DFT results

Crystal; Symmetry; Theory; Result
K2Hf3OF12; R-3m; r2SCAN meta-GGA; "square root of the c-axis mean-square displacement (MSD) of K at 298 K 0.159 Å; rms displacement of K perpendicular to c at 298 K 0.135 Å; square root of the c-axis mean-square displacement (MSD) of Hf at 298 K 0.078 Å; rms displacement of Hf perpendicular to c at 298 K 0.063 Å; square root of the c-axis mean-square displacement (MSD) of O at 298 K 0.101 Å; rms displacement of O perpendicular to c at 298 K 0.067 Å"
MnFeS2; P-4m2; r2SCAN+rVV10; "square root of the c-axis mean-square displacement (MSD) of Mn at 298 K 0.161 Å; rms displacement of Mn perpendicular to c at 298 K 0.090 Å; square root of the c-axis mean-square displacement (MSD) of Fe at 298 K 0.160 Å; rms displacement of Fe perpendicular to c at 298 K 0.091 Å; square root of the c-axis mean-square displacement (MSD) of S at 298 K 0.130 Å; rms displacement of S perpendicular to c at 298 K 0.107 Å"
YCuSi; P6_3/mmc; r2SCAN meta-GGA; "square root of the c-axis mean-square displacement (MSD) of Y at 298 K 0.077 Å; rms displacement of Y perpendicular to c at 298 K 0.079 Å; square root of the c-axis mean-square displacement (MSD) of Cu at 298 K 0.111 Å; rms displacement of Cu perpendicular to c at 298 K 0.073 Å; square root of the c-axis mean-square displacement (MSD) of Si at 298 K 0.096 Å; rms displacement of Si perpendicular to c at 298 K 0.070 Å"
MnSc2SnO6; R3; r2SCAN+U; "square root of the c-axis mean-square displacement (MSD) of O at 298 K 0.079 Å; rms displacement of O perpendicular to c at 298 K 0.073 Å"
SrMgB2O5; P2_1/c; r2SCAN meta-GGA; "B rms displacement from equilibrium along a, ⟨u_a²⟩^(1/2), at 298 K 0.095 Å; root mean square displacement (RMSD) of B along the crystallographic b axis at 298 K 0.075 Å; square root of the c-axis mean-square displacement (MSD) of B at 298 K 0.073 Å; O rms displacement from equilibrium along a, ⟨u_a²⟩^(1/2), at 298 K 0.121 Å; root mean square displacement (RMSD) of O along the crystallographic b axis at 298 K 0.085 Å; square root of the c-axis mean-square displacement (MSD) of O at 298 K 0.084 Å"
Te4O9; R-3; r2SCAN+rVV10; "square root of the c-axis mean-square displacement (MSD) of Te at 298 K 0.090 Å; rms displacement of Te perpendicular to c at 298 K 0.076 Å; square root of the c-axis mean-square displacement (MSD) of O at 298 K 0.105 Å; rms displacement of O perpendicular to c at 298 K 0.100 Å"
NaPO3; P-1; r2SCAN meta-GGA; "Na rms displacement from equilibrium along a, ⟨u_a²⟩^(1/2), at 298 K 0.116 Å; root mean square displacement (RMSD) of Na along the crystallographic b axis at 298 K 0.117 Å; square root of the c-axis mean-square displacement (MSD) of Na at 298 K 0.123 Å; P rms displacement from equilibrium along a, ⟨u_a²⟩^(1/2), at 298 K 0.077 Å; root mean square displacement (RMSD) of P along the crystallographic b axis at 298 K 0.090 Å; square root of the c-axis mean-square displacement (MSD) of P at 298 K 0.090 Å"
Ag3CrF7; Cm; r2SCAN+U; "Ag rms displacement from equilibrium along a, ⟨u_a²⟩^(1/2), at 298 K 0.133 Å; root mean square displacement (RMSD) of Ag along the crystallographic b axis at 298 K 0.153 Å; square root of the c-axis mean-square displacement (MSD) of Ag at 298 K 0.153 Å; Cr rms displacement from equilibrium along a, ⟨u_a²⟩^(1/2), at 298 K 0.107 Å; root mean square displacement (RMSD) of Cr along the crystallographic b axis at 298 K 0.108 Å; square root of the c-axis mean-square displacement (MSD) of Cr at 298 K 0.108 Å"